Calculated properties

crystal  space group  system  method  remark  result
W4STe7  Cm  neutral Te-on-W antisite (site 3 of 4), 24-atom cell  HSE06 hybrid DFT  -  calculated gap between filled and empty levels 0.000 eV
Mo2SSe2Te  P-6m2  P substituting for S, 12.5% P  r2SCAN+D3(BJ)  -  calculated gap between filled and empty levels 0.000 eV
Ni$_{3}$O$_{6}$Pt  R3  $\mathrm{Pt_{Ni}}^{×}$ (site 2 of 3), supercell of 40 atoms  HLE16  doubtful  calculated gap between filled and empty levels 0.021 eV
GaIn$_{7}$Te$_{8}$  C2  $\mathrm{Ga_{i}}^{×}$, supercell of 32 atoms  HSE06 hybrid DFT  -  calculated gap between filled and empty levels 0.000 eV
Ag$_{2}$HgS$_{2}$SnTe$_{2}$  C2  $\mathrm{Bi_{S}}$, 1 out of 8  DFT-LDA  -  calculated gap between filled and empty levels 0.000 eV
Al$_{4}$As$_{4}$InSb  R3m  $\mathrm{Cu_{i}}^{×}$, supercell of 40 atoms  r2SCAN+D4  doubtful: the moment doesn't fit the electron count, so bands are partly filled on this k-mesh  calculated gap between filled and empty levels 0.000 eV
Tl5Te2Br  I4/mcm  neutral Te-on-Br antisite, 32-atom cell  DFT (PBEsol)  -  calculated gap between filled and empty levels 0.000 eV
F$_{5}$H$_{2}$K$_{2}$OV  C2/c  $\mathrm{Mn_{V}}$, 1 out of 4  HSE06 hybrid DFT  -  calculated gap between filled and empty levels 2.551 eV; net spin moment of the cell 10 μB; largest spin moment on one atom 3.445 μB
C40 CrSi$_{2}$  -  $\mathrm{Pt_{Si}}$, 1 out of 18  r2SCAN+rVV10  -  calculated gap between filled and empty levels 0.000 eV
Fe$_{2}$O$_{7}$P$_{2}$  P2$_{1}$/c  $\mathrm{V_{O}}^{×}$ (site 1 of 4), supercell of 44 atoms  r2SCAN0  -  calculated gap between filled and empty levels 5.182 eV; net spin moment of the cell 32 μB; largest spin moment on one atom 3.628 μB
Ge$_{2}$N$_{2}$O  Cmc2$_{1}$  $\mathrm{Re_{Ge}}$, 25% Re doping  GW (G0W0 from r2SCAN)  -  calculated gap between filled and empty levels 1.312 eV
AlO$_{4}$V  F-43m  $\mathrm{P_{O}}$, 1 out of 16  MS0  -  calculated gap between filled and empty levels 1.780 eV